Ge(111), with one H on each top Ge atom, etch step (*Ge)GeH(OH)2 + HF(g) + H2O(g) → *GeH + GeHF(OH)2(g) + H2O(g) (HF breaking the last Ge-Ge back bond, with H2O as the proton's relay), 1.25 nm² cell; rev-vdW-DF2//r²SCAN+rVV10 (remark: not checked against measurements); co-adsorption energy of both molecules before reaction (negative if bound): -1.12 eV; reaction energy (from the separated reactants to the separated products): 0.00 eV; reaction energy (from the separated reactants to the adsorbed products, before desorption): -0.51 eV; desorption energy of both gaseous products: 0.51 eV
hydroxylated (101) face of α-cristobalite (SiO2) bearing 4.9 Q³ silanols per nm², etch step (*CH2)SiF3 + HF(g) + NH3(g) → *CH3 + NH3(g) + SiF4(g) (HF breaking the last Si-C back bond, with NH3 as the proton's relay), 1.63 nm² slab model; RPBE//r²SCAN+rVV10 (remark: not checked against measurements; a proton is already shared or passed in the adsorbed state); co-adsorption energy of both molecules before reaction (negative if bound): -0.93 eV